Within DD-RSH-CAM + a hydrogenic model with r²SCAN's band mass, Se-site Sb in rock-salt lead(II) selenide in Fm-3m, no. 225 (remark: spin-orbit coupling matters here, and is left out; this method missed its lab check) is found to have an acceptor ionization energy (0/−) of 0.00 eV and a (0/−) level's depth below the conduction band minimum of 0.54 eV.

Within rev-vdW-DF2, the band of the Ga-O stretch of OH bonded to Ga (mixed with the Sn-O stretch of O bonded to Ga, In and Sn; Ga-O stretch of O bonded to Ga, In and Sn; 2 modes per cell) at the reacting site after the step O-SnMe3* + H2O → O-SnMe2(OH)* + CH4 (earlier: SnMe4 binds at O-H and loses Me as CH4) on amorphous InGaZnO4 surface carrying 6.9 × 10¹⁴ OH/cm² (slab model with a cell area of 1.2 nm²) (remark: such values missed their lab check in r2SCAN+rVV10; one small patch, and a learned potential made the glass; the product may have lower forms) is found to have a harmonic vibrational frequency (intensity-weighted average) of 629 cm⁻¹.

Within rev-vdW-DF2, Ru(C6H6)/RuAl(100) (Al-terminated, Al precoverage 9.3 nm⁻²) (periodic surface cell of 1.07 square nanometres) (remark: this method missed its lab check on clean surfaces) is found to have a formation energy, ΔE_form, using solid Ru, CH4 gas and H2 gas as references of 4.73 eV and a change in adsorbate binding energy from the clean surface (positive = weakened, negative = strengthened) of -0.87 eV.

gaseous MeCHO (name: acetaldehyde) was studied in binary-encounter-Bethe (BEB) theory on G0W0 levels//ωB97X-D3(BJ) (remark: not checked against measurements), where its electron impact energy at maximum σ_ion equals 84 eV.

Within r²SCAN+rVV10, a lone Os ad-atom on W(110) is found to have a closest W separation at the diffusion saddle point (lowest-barrier hop) of 2.35 Å, a h_TS of the easiest hop (zero at the clean surface's outermost atom) of 1.84 Å, a q_Bader at the saddle point of the easiest hop of -0.76 e and an absolute Hirshfeld spin moment of the adatom at the saddle point of the easiest hop of 0.00 Bohr magnetons.

rhombohedral (R3m) InGaZnO4 in which 1.56% of the O is replaced by S ([S] = 7.7×10²⁰ cm⁻³) (Ga/Zn layer-ordered crystal, charge-neutral dopants repeated periodically, Ga_1Zn_3-coordinated site of symmetry 3m, cell at the pristine-host r2SCAN lattice, spin-orbit omitted) was studied in DFT (r2SCAN) (remark: not checked against measurements; another form is close in energy, and other methods may prefer it), where its mean energy of the S p level in the valence band above the valence band edge equals -0.25 eV, its bottom of the S p level in the valence band (above the valence band edge) equals -0.33 eV, its S p level top in the VB, measured from the VBM equals -0.10 eV, its S p-level occupancy in the valence band equals 100 % and its share on S of the S p level in the valence band equals 26 %.

Within ωB97M-V/SMD//B3LYP-D4, the aqueous cleavage of the Si-O bond of Si(OH)3-OGe(OH)3 (a cluster model of SiGe's oxide) by two HF (associative route in 1 M pre-associated etchant with 3 extra explicit solvent waters) (remark: this method missed its lab check) is found to have an electronic energy of the pre-reaction complex with respect to the separated reactants of -57.7 kJ/mol, an electronic energy of the first transition state (Si-F bond formation) relative to the separated reactants of -31.1 kJ/mol, a relative electronic energy of the adduct intermediate (separated reactants set to zero) of -51.7 kJ/mol, an electronic energy ΔE_el of the second TS (H transfer with rupture of the Si–O bond) referenced to the infinitely separated reactants of -38.2 kJ/mol and an electronic energy of the product complex relative to the isolated reactants of -73.4 kJ/mol.

Within rev-vdW-DF2//r²SCAN+rVV10, the reaction SiH3(NiPr2) → SiH3* + NiPr2* (dissociative adsorption) on clean ZnO(10-10) surface (wurtzite, B4) (1.34 nm² simulation cell) (remark: not checked against measurements; charge probably enters the slab's conduction band, so it's sensitive to the k-mesh and method; other bonds change too; the path was followed in a higher electronic state) is found to have an energy of reaction, from isolated reactants to product of -0.94 eV.

Within PBEsol on rescaled r²SCAN geometries, B_i migration in iridium dioxide in P4_2/mnm, no. 136 (remark: not checked against measurements) is found to have a classical migration barrier in the [001] direction (no zero-point correction) of 1.47 eV and a diffusion barrier along [001] with r2SCAN zero-point correction of 1.44 eV.

A complex of Zr-site Al and a vacant O site in monoclinic zirconium oxide (charge 0, spin 1/2, on the O site with 3 Zr at a mean 2.09 Å, about C1 symmetry, nucleus: Zr with 6 O at 2.04 to 2.26 Å, with the most spin) was studied in r²SCAN on HSE06 geometries, where its spin density integrated over the atom's Voronoi cell equals 0.347 electrons.

A complex of O-site N and a H interstitial in rutile stannic oxide (charge 0, Cs symmetry, atom: the defect's H, with 1 N as neighbours) was studied in DFT (r2SCAN), where its H···O distance to the nearest acceptor that the N–H bond points toward equals 2.15 Å, its N···O separation in the N–H···O contact with the nearest acceptor that the bond faces equals 3.16 Å and its N-H···O angle to the nearest acceptor that the N-H bond points toward equals 168 deg.

Within rev-vdW-DF2, Ta(CH3)2Cl(ads) on Al3Ta(110) (Al-term., 2.9 C2H5/nm² preadsorbed) (periodic surface cell of 1.4 square nanometres) (remark: this method missed its lab check on clean surfaces) is found to have an E_form using solid Ta and CH4, HCl and H2 gases as references of -0.13 eV and a change in adsorbate binding energy from the clean surface (positive = weakened, negative = strengthened) of -0.11 eV.

Within hybrid DFT (HSE06), F on C's site next to a vacancy of C in 4H-SiC in P63mc (on the quasi-cubic site of C and the quasi-cubic site of C, net spin 1 μB at charge +2 and 0 μB at charge +1, in a metastable form at charge +1) (remark: such barriers missed their lab check, and real ones can be far lower) is found to have a Marcus barrier height for electron trapping at the defect with charge +2 of 0.87 eV, a classical barrier for hole capture at charge state +1 (configuration-coordinate diagram) of 0.66 eV and a non-radiative hole-capture barrier by Marcus theory, starting from charge state +1 of 0.36 eV.

Within DFT (r2SCAN), an O atom (bonded to 2 Ga and 1 Zn; 2.65 Å from the defect) at an O vacancy holding two H (charge +2; as one H on metal and a hydroxyl; the missing O was bonded to 2 Ga and 1 Zn; nearest metals Ga at 1.8 Å, Ga at 2.1 Å, Zn at 2.5 Å, Ga at 2.9 Å and Ga at 3.1 Å) in amorphous gallium zinc oxide with an atomic Ga:Zn ratio of 5:1 (remark: not checked against measurements; a learned potential made the glass; without the cell's charged background, about 0.2 eV higher per unit of positive charge; with the core hole its sign may differ) is found to have an initial-state O 1s core-level binding energy shift relative to the O average in the defect-free film of 0.00 eV and an initial-state ΔBE(O 1s) vs. the same atom without the defect of 0.16 eV.

Within DFT (r2SCAN), a Zn atom (bonded to 3 O and 1 H; to 4 O without the defect; 1.73 Å from the defect) at an O vacancy holding one H (charge +1; as H on metal; the missing O was bonded to 2 In and 2 Zn; nearest metals Zn at 1.9 Å, Zn at 2.0 Å, In at 2.2 Å, In at 2.4 Å and Ga at 3.3 Å) in amorphous indium gallium zinc oxide with an atomic ratio of In:Ga:Zn = 5:1:3 (remark: such values missed their lab check; a learned potential made the glass) is found to have a ⁶⁷Zn quadrupolar coupling constant C_Q of 19.7 MHz and an electric field gradient asymmetry parameter of 0.68.

A complex of a substitutional Sn atom and a substitutional Te atom in diamond cubic silicon in Fd-3m, no. 227 (total spin moment of 1 μB in the +1 charge state and 0 μB in the 0 charge state) was studied in HISS + one-dimensional multiphonon theory with HSE06 coupling (remark: depends on the cell's size; other routes probably dominate; such values missed their lab check badly, and real capture can be far faster), where its electron capture cross-section σ_n at 300 K via direct multiphonon emission, defect charge q = +1 before capture equals 5e-15 cm².